Calculations on a sheet of In3Ga3STe5 with r²SCAN (remark: doubtful) yield an electron affinity (EA) of 3.9 eV.
With GGA-PBEsol, we obtain for a (0001) film of Gd2O3 (about 12 Å thick, with S for the outermost O) an electron affinity (EA) of 5.6 eV.
With optB88-vdW, we obtain for a (100)-oriented surface of Rb2CaCl2I2 in No. 139 (8.0 Å film) an electron affinity (EA) of 1.6 eV.
Calculations on a (311)-oriented surface of c-elemental silicon (9.8 Å film, hydrogen-capped) with N12 yield an electron affinity (EA) of 3.4 eV.
With GGA-PBEsol, we obtain for a (010)-oriented surface of TlInTiF6 in No. 8 (9.1 Å film) an electron affinity (EA) of 4.0 eV.
With r²SCAN, we obtain for a two-dimensional crystal of ordered In0.5Al0.125Ga0.375S0.75Se0.25 an electron affinity (EA) of 4.0 eV.
With r2SCAN+D3(BJ)-ATM, we obtain for an In dopant on an Al site in a sheet of AlAsSiS (1 in 12) (remark: doubtful) an electron affinity (EA) of 3.9 eV.
With HSE06, we obtain for a (001)-oriented surface of BaTiS4 in No. 15 (8.3 Å film) an electron affinity (EA) of 3.4 eV.
Calculations on a two-dimensional crystal of AsP in No. 11 (2 layers) with MS1 yield an electron affinity (EA) of 4.1 eV.
With HISS, we obtain for a (100)-oriented surface of ordered In0.4Al0.6N in No. 5 (3.6 Å film) an electron affinity (EA) of 4.2 eV.
Calculations on a (100)-oriented surface of LaSe2 (lanthanum diselenide) in No. 71 (4.3 Å film) with GGA-PBEsol yield an electron affinity (EA) of 3.5 eV.
Calculations on a (010)-oriented surface of CaH2F4 in No. 70 (10.1 Å film) with GGA-PBEsol yield an electron affinity (EA) of 1.5 eV.
Calculations on a (100)-oriented surface of CsAlH2 in No. 63 (14.8 Å film) with vdW-DF yield an electron affinity (EA) of 1.7 eV.
With MS-B86bl, we obtain for a two-dimensional crystal of HfSnSe4 in No. 11 (1 layer) an electron affinity (EA) of 5.0 eV.
Calculations on a (10-10)-oriented surface of Cs3F2Cl in No. 164 (15.2 Å film) with HISS yield an electron affinity (EA) of 1.0 eV.
Calculations on a (11-20)-oriented surface of ordered GaP0.5Sb0.5 in No. 156 (4.1 Å film) with GGA-PBEsol yield an electron affinity (EA) of 3.8 eV.